Simulation summary

Task: estimate the r2SCANh result for Ag₂MgGeSe₄ (space group I4̄).
Answer: E_f -0.59 eV atom⁻¹

Task: estimate the r2SCAN+rVV10 result for AgMgGaTe3 (space group Cc).
Answer: E_f -0.52 eV atom⁻¹

Task: estimate the r2SCAN result for kesterite Cu2ZnGeS4 (space group I-4).
Answer: E_f -0.57 eV atom⁻¹

Task: estimate the HSE06 result for Ba₂Sr₂CaTi₅O₁₅ (space group Pm).
Answer: E_f -3.24 eV atom⁻¹